First-principles data

V3CuAg (Cmcm) was studied in LDA (remark: doubtful: it includes the strain energy of another functional's geometry), where its excess enthalpy over a mechanical mixture of I4/mmm V₃Ag₂ and I4/mmm V₃Cu₂ equals 46.26 meV atom⁻¹.